Computed values

* α-cristobalite SiO2(101) with 4.9 single silanols per nm², C atom (in a molecule with no bond to the surface; bonded to 3 H and N; one of 6 alike) of intact adsorbed SiH(NMe2)3, coverage 0.61 per nm²: r²SCAN ΔSCF on r²SCAN+rVV10 geometries (remark: its lab check passed, but had no case like this) carbon 1s ionisation energy referred to the adsorbate-free surface's vacuum level after calibration against a single measured line 290.85 eV
* bare Ru(0001) slab, C atom (bonded to 3 H and C, and to Ru of the surface) of intact adsorbed acetylacetone (enol), adsorption density 0.99 nm⁻²: RPBE ΔSCF on r²SCAN+rVV10 geometries (remark: its lab check passed, but had no case like this) binding energy of the C 1s photoemission line (zero at the Fermi level, calibrated using one measured line) 284.98 eV